Computed values

AuAl (P21/m), interstitial O next to a vacancy of Al, vacancy on the 2e Al site whose nearest neighbor is Au at 2.61 Å, cell with β = 92° by r2SCAN + defect scattering theory (remark: not checked against measurements; only metastable, as the same atoms are lower as a pair) → Tr(Δρ_0)/(3c) (c → 0) 29.6 μΩ cm per at.%, a-axis residual resistivity per atomic percent in the dilute limit 45.7 μΩ cm per at.%, b-axis residual resistivity per atomic percent in the dilute limit 27.6 μΩ cm per at.%, residual resistivity increase per at.% of defects along [001], dilute limit 15.6 μΩ cm per at.%
CoSi2 (Fm-3m), In on Si's site near Si on Co's site by RPBE + defect scattering theory (remark: not checked against measurements) → dilute-limit defect resistivity per at.% 8.47 μΩ cm per at.%